Calculated properties

r2SCAN+D3(BJ) run on monoclinic In6Te5S [Cm] finished: enthalpy of formation = -0.49 eV per atom
r2SCAN+rVV10 run on monoclinic Mg2CdN2 [C2/m] finished: enthalpy of formation = -0.47 eV per atom
PET-OMAD-S (machine-learned potential) run on hexagonal Nb4Se3S [P-6m2] finished: enthalpy of formation = -0.79 eV per atom
PBEsol run on cubic VPt [Pm-3m] finished: enthalpy of formation = -0.20 eV per atom
RPA@r2SCAN run on orthorhombic NbSi2C3 [Imm2] finished: enthalpy of formation = 0.10 eV per atom
r²SCAN run on tetragonal AgAuAl2Se4 [I-4] finished: enthalpy of formation = -0.65 eV per atom
LAK run on Pt2CuAl [P4/mmm] finished: enthalpy of formation = -0.72 eV per atom
PBEsol run on tetragonal FrRbK2OCl2 [I4mm] finished: enthalpy of formation = -1.57 eV per atom
AM05 run on monoclinic Ni4AgSb [C2/m] (remark: doubtful: it includes the strain energy of another functional's geometry) finished: enthalpy of formation = 0.01 eV per atom
r²SCAN run on tetragonal Hf2CuH2 [I4/mmm] finished: enthalpy of formation = -0.36 eV per atom
MACE-MPA-0 (machine-learned potential) run on hexagonal HfCoP [P-62m] finished: enthalpy of formation = -1.05 eV per atom
r²SCAN run on orthorhombic HfTiC2 [Pmmn] finished: enthalpy of formation = -1.04 eV per atom
PBEsol run on SrCaCl4 [Cmmm] finished: enthalpy of formation = -2.49 eV per atom
MS2 run on tetragonal Zr4N3 [I4/mmm] (remark: doubtful: it includes the strain energy of another functional's geometry) finished: enthalpy of formation = -1.64 eV per atom
revTPSS run on tetragonal PbGaAlO4 [P4/nbm] (remark: doubtful: it includes the strain energy of another functional's geometry) finished: enthalpy of formation = -1.88 eV per atom
MACE-MPA-0 (machine-learned potential) run on tetragonal Mg2Zn3Te5 [I4/mmm] finished: enthalpy of formation = -0.44 eV per atom